{"compound": "ferroelectric lithium tantalate(11-20) surface", "space_group": "R3c", "system": "slab thickness = 10.3 Å", "method": "WC", "electron affinity [eV]": 3.36}
{"compound": "FeMnNi6", "space_group": "P4/mmm", "method": "PBE", "V/N [A^3/atom]": 11.3}
{"compound": "SiSn(0001) surface", "space_group": "P-6m2", "system": "hydrogen-terminated film, 7.0 Å thick", "method": "r²SCAN+rVV10", "electron affinity [eV]": 4.08}
{"compound": "rhombohedral BiFeO3", "space_group": "R3c", "system": "neutral Bi vacancy, 30-atom cell", "method": "PBEsol", "net spin magnetic moment per cell [Bohr magnetons]": 0.999, "largest on-site spin moment [Bohr magnetons]": 3.589}
{"compound": "niobium phosphide(110) surface", "space_group": "I41md", "system": "slab thickness = 4.7 Å", "method": "rSCAN", "remark": "doubtful: it includes the strain energy of another functional's geometry", "γ_surf [J/m²]": 2.09}
{"compound": "pyrite-type NiAs2", "space_group": "Pa-3", "system": "(001) surface, 8.7 Å film", "method": "r2SCAN", "remark": "doubtful: it includes the strain energy of another functional's geometry", "γ_surf [J/m²]": 0.78}
{"compound": "Cd3HgS2Se2", "space_group": "Pmm2", "system": "substitutional P impurity at the S site (next to 2 Cd and 2 Hg), on 1 of 8 sublattice sites", "method": "r2SCAN", "unit-cell parameter a [Å]": 4.253, "cell parameter along the b axis [Å]": 4.224, "c-axis lattice parameter [Å]": 12.14, "mean dopant–neighbour distance over the 4 closest atoms [Å]": 2.485, "volumetric strain based on volume per atom [%]": -0.156}
{"compound": "CoOPdSe(11-20) surface", "space_group": "R3m", "system": "slab thickness = 9.5 Å", "method": "PBE", "density of states within about 0.2 eV of the Fermi energy [states/eV per atom]": 0.704}